Computed values

tetragonal O$_6$Sc$_2$SrZr in P4/mmm; GGA-PBEsol; ρ$_{calc}$: 4.855 g cm⁻³; average nearest-neighbor distance: 2.126 angstrom; lattice parameter a: 3.921 angstrom; lattice parameter c: 8.116 angstrom; average nearest-neighbor distance at the 12-coordinate Zr site: 2.608 angstrom
Sn2Zn3As2O2 in I4/mmm; GGA-PBEsol; ρ$_{calc}$: 6.870 g cm⁻³; average nearest-neighbor distance: 2.378 angstrom; lattice parameter a: 4.052 angstrom; lattice parameter c: 18.12 angstrom; average nearest-neighbor distance at the 4-coordinate Sn site: 2.560 angstrom
zincblende MgSe; GGA-PBEsol; ρ$_{calc}$: 3.279 g cm⁻³; average nearest-neighbor distance: 2.570 angstrom; lattice parameter a: 5.936 angstrom; min. NN distance for Mg: 2.570 angstrom [experimental value: MgSe (rock salt, Fm-3m): density = 4.21 g/cm³]
orthorhombic ordered Sr$_3$Sn$_{0.5}$Ge$_{0.5}$O in Pmma, Pmma order with 67% unlike pairs; GGA-PBEsol; ρ$_{calc}$: 4.818 g cm⁻³; average nearest-neighbor distance: 2.694 angstrom; lattice parameter a: 10.09 angstrom; unit-cell parameter b: 7.144 angstrom; lattice parameter c: 7.164 angstrom